First-principles data

Calculations on monoclinic MgCd₃Se₄ in C2/m, #12 with HSE06 yield an average volume per atom of 22.4 A^3/atom.
With PET-OMat-S (machine-learned potential), we obtain for rhombohedral Cd₆BeS₃Te₄ in R3m, #160 an average volume per atom of 29.8 A^3/atom.